Calculated properties

Crystal, Space group, System, Method, Remark, Isotropic ⁶⁹Ga hyperfine coupling a [MHz], Axial ⁶⁹Ga hyperfine coupling b (A∥ = a + 2b) [MHz]
wurtzite GaN, P63mc, "As on N's site next to Mn on Ga's site, charge +1, spin 3/2, about Cs symmetry, nucleus: Ga with 4 N at 1.91 to 1.97 Å, 2.84 Å from the atom with the most spin, mean of 2 alike", r²SCAN on HSE06 geometries, the isotropic part lacks core polarization; in a test radical the isotropic part was over 25% off the all-electron value, 14.6, 1.03